We ran sX-LDA on Mg2LaNbO6 (C2/m) and found that its calculated band gap is 4.16 eV.

When anatase TiO2 (-3% (001) biaxial strain, out-of-plane dimension fixed) is calculated with GW (G0W0@PBE), the calculated band gap is 3.90 eV. In the lab, unstrained TiO2 (anatase, I41/amd) shows a band gap of 3.2 eV (bulk).

We ran PBEsol on Co3AuSn2 (P-3m1, no. 164) (FM ordering) and found that its calculated band gap is 0.00 eV.

When GaAl4PAs4 (R3m, no. 160) (+2.25% [1-100]/[11-20] shear strain) is calculated with WC, the calculated band gap is 1.10 eV.